Computed values

With LDA (VWN), we obtain for fluorite-type CoSi<sub>2</sub> a density of electronic states g(E) within roughly 0.2 eV on either side of the Fermi level of 0.343 states/eV per atom and a mean Fermi speed of 7.529 10⁵ m/s.

With SG4, we obtain for Ag2Al [C2/m] a calculated E<sub>gap</sub> of 0.00 eV.

Calculations on GaAl<sub>2</sub>P<sub>2</sub>Sb [I-4m2] (uniaxial strain ε = -1.2% along [001]) with DFT-PBEsol yield a mean atomic volume of 22.9 Å3/atom.

Calculations on Rb<sub>2</sub>KI<sub>3</sub> [P-3m1] with WC yield a calculated E<sub>gap</sub> of 3.85 eV.

With DFT-r2SCAN, we obtain for Mg<sub>2</sub>Sc<sub>2</sub>Ag<sub>3</sub> [R-3m] an electrical resistivity at 300 K of 27.9 μΩ cm.

With DFT-HSE06, we obtain for Y<sub>4</sub>Cu<sub>2</sub>LiAgC<sub>2</sub> [I4/mmm] a density of electronic states g(E) within roughly 0.4 eV on either side of the Fermi level of 0.551 states/eV per atom, a modulus of rigidity (Hill average) of 39.14 GPa, a VRH-averaged elastic modulus E of 101.7 GPa, a max. Γ phonon freq. (computed cell) of 638.2 1/cm, an enthalpy of mixing ΔH<sub>mix</sub> from the P4/mmm end members Y<sub>2</sub>CuAgC and Y<sub>2</sub>CuLiC of -5.383 meV/atom and a ν (Hill average) of 0.298.

Calculations on PtAu<sub>3</sub> [P4/mmm] (same cell size and shape as NiAu<sub>3</sub>) with DFT-r2SCAN (remark: without LO-TO splitting) yield a highest Γ-point phonon frequency of 193 1/cm.

With r2SCAN+D3(BJ), we obtain for Bi2InSbTe6 [Cm] a unit-cell edge length a of 20.89 Å, a b lattice parameter of 4.333 Å, a lattice parameter c of 7.495 Å, a density of 7.003 g/cc, a mean nearest-neighbour (NN) spacing of 2.996 Å and an angle β between the conventional lattice vectors a and c of 96.88 °.

Calculations on SrCaTe6 [P-4] with PET-OMat-S (machine-learned potential) yield a mean atomic volume of 32.2 Å3/atom.

Calculations on Sr<sub>2</sub>Ca<sub>4</sub>TeSe<sub>5</sub> [C2] (applied [100]–[010] shear of +1.12%) with GW (G₀W₀@r2SCAN) yield a calculated E<sub>gap</sub> of 3.64 eV.

With PET-MAD-S 1.6 (machine-learned potential), we obtain for HfAuAl [F-43m] a min. optical phonon freq. at Γ (imag. as negative) of 150.1 1/cm, a direction-averaged lattice contribution to the thermal conductivity at 300 K of 12.76 W m-1 K-1 and a mean phonon thermal conductivity κ<sub>ph</sub> at 300 K, excluding phonon-isotope scattering of 12.80 W m-1 K-1.

Calculations on CsMg<sub>4</sub>Bi<sub>3</sub> [P4/mmm] with DFT-r2SCAN (remark: without LO-TO splitting) yield a highest Γ-point phonon frequency of 260 1/cm.